At the r²SCAN with spin–orbit coupling level, Tl6TeO12 (R-3) (remark: The undoped crystal's own electrons and holes change the coefficient by 10 μV/K or more up to 10²⁰ per cm³ at 300 K, up to 10²¹ at 600 K and up to 10²¹ at 900 K, and the second set's often at heavier doping and lower temperature too. Those values, of which some even have their sign reversed, hang on the gap, and on giving electrons and holes the same relaxation time. r2SCAN usually makes a gap too narrow. HSE06 gives these bands a gap of 0.81 eV; The holes are so heavy that they may hop rather than move in bands, which the calculation assumes) shows a number density of carriers of each sign without doping at 300 K of 4.6e+18 per cm³, a number density of carriers of each sign without doping at 600 K of 2.4e+19 per cm³ and a number density of carriers of each sign without doping at 900 K of 5.3e+19 per cm³.
According to r²SCAN with spin–orbit coupling, Ba6Te5Se (C2/m) has a number density of carriers of each sign without doping at 900 K of 2e+15 per cm³.
At the r²SCAN with spin–orbit coupling level, AgAsS (Pnma) (remark: The undoped crystal's own electrons and holes change the coefficient by 10 μV/K or more up to 10¹⁸ per cm³ at 300 K, up to 10¹⁹ at 600 K and up to 10²⁰ at 900 K, and the second set's often at heavier doping and lower temperature too. Those values, of which some even have their sign reversed, hang on the gap, and on giving electrons and holes the same relaxation time. r2SCAN usually makes a gap too narrow. HSE06 gives these bands a gap of 0.60 eV) shows a number density of carriers of each sign without doping at 300 K of 1.2e+18 per cm³, a number density of carriers of each sign without doping at 600 K of 1.1e+19 per cm³ and a number density of carriers of each sign without doping at 900 K of 3.3e+19 per cm³.
At the r²SCAN with spin–orbit coupling level, β-NaFeO2-type CdGeN2 shows a number density of carriers of each sign without doping at 900 K of 1.3e+16 per cm³.
According to r²SCAN with spin–orbit coupling, AlTaS4 (P2/m) (remark: The undoped crystal's own electrons and holes change the coefficient by 10 μV/K or more up to 10¹⁸ per cm³ at 300 K, up to 10²⁰ at 600 K and up to 10²⁰ at 900 K, and the second set's often at heavier doping and lower temperature too. Those values, of which some even have their sign reversed, hang on the gap, and on giving electrons and holes the same relaxation time. r2SCAN usually makes a gap too narrow. HSE06 gives these bands a gap of 0.55 eV) has a number density of carriers of each sign without doping at 300 K of 4.5e+17 per cm³, a number density of carriers of each sign without doping at 600 K of 1.1e+19 per cm³ and a number density of carriers of each sign without doping at 900 K of 4.5e+19 per cm³.
At the HSE06 with spin–orbit coupling level, As2SeS2 (P21/c) shows a number density of carriers of each sign without doping at 900 K of 1.8e+15 per cm³.
At the r²SCAN with spin–orbit coupling level, ordered SrTe0.5S0.5 (R-3m) shows a number density of carriers of each sign without doping at 900 K of 1e+15 per cm³.
According to r²SCAN with spin–orbit coupling, Bi2OS2 (Cmc21) (remark: The undoped crystal's own electrons and holes change the coefficient by 10 μV/K or more up to 10¹⁸ per cm³ at 900 K, and the second set's often at heavier doping and lower temperature too. Those values hang on the gap, and on giving electrons and holes the same relaxation time. r2SCAN usually makes a gap too narrow. HSE06 gives these bands a gap of 1.29 eV) has a number density of carriers of each sign without doping at 600 K of 2.5e+15 per cm³ and a number density of carriers of each sign without doping at 900 K of 1.5e+17 per cm³.